Formula & Case & Method & Remark & C_Q(²H) [MHz] & η (EFG) \\
\hline
low-density amorphous structure of InGaZnO$_{4}$ at 5.24 grams per cubic centimetre & H atom (of a hydroxyl; nearest O at 0.968 and 2.41 Å; its O has Ga at 1.96 Å (which has 5 O), Zn at 1.98 Å (4 O)) at interstitial H (charge -1; as a hydroxyl; nearest metals Ga at 2.4 Å, Zn at 2.5 Å, Ga at 3.1 Å, Ga at 3.6 Å and Zn at 3.6 Å) & HSE06 on r2SCAN geometries & such values missed their lab check, which had only other elements; a learned potential made the glass; it may ionize in a larger cell; metals trap two of the electrons, and in HSE06 such forms are almost never as stable as charge +1; includes a lasting rearrangement of the glass & 0.293 & 0.06 \\